Simulation summary

Task: estimate the HSEsol result for C12H4P2Se2 [P-1, triclinic] (at 2 GPa).
Answer: computed E_g^dir 1.135 eV

Task: estimate the HSE06+D3 result for C16H10HgN4S4 [C2, monoclinic] (-2.4% biaxial strain in the (001) plane).
Answer: computed E_g^dir 3.485 eV

Task: estimate the HSE06 result for Cs2TlCl5 [I4mm, tetragonal].
Answer: computed E_g^dir 3.699 eV and median energy of optical transitions 10.51 eV

Task: estimate the SG4 result for 3R-WS2 [R3m, rhombohedral] (+1.5% uniaxial strain along [1-100], other dimensions held).
Answer: computed E_g^dir 1.810 eV
Experiment gives unstrained WS2 (3R, R3m) a smallest direct gap of 2.06 eV (77 K, A exciton transition energy, exciton binding not added).

Q: What does HSE06 give for Pb6CdS7 [I4/mmm] (-1% biaxial strain in the (001) plane)?
A: The computed E_g^dir is 1.196 eV.

Task: estimate the HLE17 result for Hg3GeO4 [P1, triclinic].
Answer: computed E_g^dir 2.578 eV

Q: What does r²SCAN0 give for Rb2SiH6 [Fm-3m, cubic] (-3% biaxial strain in the (111) plane, other dimensions held)?
A: The computed E_g^dir is 4.743 eV, the E_strain is 4.649 meV atom⁻¹ and the mean biaxial stress (tension positive) is -1.670 GPa.

Q: What does rev-vdW-DF2 give for Ge3Cl4Br2 [P-3m1]?
A: The computed E_g^dir is 2.413 eV.

Task: estimate the HSE06 result for SrAgAuSiTe3Se [P1, triclinic].
Answer: computed E_g^dir 1.232 eV and reciprocal of the direction-averaged inverse hole effective mass 0.390 m_e

Task: estimate the r²SCAN0 result for Sr3WO6 [C2/m, monoclinic] (-1% biaxial strain in the (010) plane).
Answer: computed E_g^dir 5.679 eV

Q: What does rVV10 give for tetragonal CHN (at 1 GPa)?
A: The computed E_g^dir is 6.120 eV.

Task: estimate the r2SCAN result for MgPb4SSe4 [I4/m].
Answer: computed E_g^dir 1.335 eV